Simulation summary

According to r²SCAN, an O atom (bonded to 1 In, 1 Ga and 1 Zn; 2.69 Å from the defect) at an O vacancy holding one H (charge +1; as H on metal; the missing O was bonded to 2 In, 1 Ga and 1 Zn; nearest metals Ga at 1.7 Å, Zn at 2.0 Å, In at 2.6 Å, In at 2.9 Å and Ga at 3.2 Å) in amorphous InGaZnO4 of low density (5.53 g/cm³) (remark: not checked against measurements; a learned potential made the glass; without the cell's charged background, about 0.2 eV higher per unit of positive charge; with the core hole its sign may differ) has an initial-state O 1s core-level shift (CLS) from the mean O binding energy in the defect-free film of -0.08 eV and a ΔE_B(O 1s, initial state) with respect to the same site in the defect-free cell of 0.07 eV.